{"formula": "SnGeSSe", "sg": "P3m1, trigonal", "xc": "LDA", "minimum optical phonon frequency ω_min at the Γ point (imaginary modes negative) [cm-1]": 52.58}
{"formula": "AlIn5P3As3", "sg": "P3m1, trigonal", "case": "[11-20], [1-100] shear strain component = +1.8%", "xc": "GGA-PBEsol", "remark": "doubtful: the gap is so narrow that the bands may be inverted", "CBM effective mass [mₑ]": 0.03}
{"formula": "aluminum oxide Al2O3", "sg": "R3m, rhombohedral", "case": "ε_biax = +0.75% in the (0001) plane", "experiment": "unstrained Al2O3 (α (sapphire), R-3c): band gap = 8.8 eV", "xc": "LDA", "calculated minimum direct energy gap [eV]": 4.121}
{"formula": "silver cadmium nitride AgCdN", "sg": "P-6m2, hexagonal", "xc": "LDA", "elastic stiffness constant C33 [GPa]": 291.1, "elastic stiffness constant C44 [GPa]": 15.97}
{"formula": "Sc2SSeTe", "case": "isolated sheet", "xc": "HSE03", "remark": "doubtful", "valence band maximum below the vacuum level [eV]": 5.9}
{"formula": "In2SrSbP", "sg": "P63mc, hexagonal", "case": "+0.5% uniaxial deformation along [0001]", "xc": "PBE0@PBE", "remark": "doubtful: the step to a band edge, which was taken from another method's bands, may not hold here", "calculated minimum direct energy gap [eV]": 0.524}
{"formula": "TiTaO4", "sg": "Cmmm", "case": "-3% uniaxial strain along [010], other dimensions held", "xc": "CHGNet 0.3.0 (machine-learned potential)", "energy difference ΔE with respect to the unstrained lattice [meV per atom]": 9.271, "σ (uniaxial, tension positive) [GPa]": -8.832}
{"formula": "Pb7Se6Te", "sg": "C2/m", "xc": "LDA", "remark": "without LO-TO splitting", "highest-frequency Γ mode without LO–TO splitting [cm-1]": 143}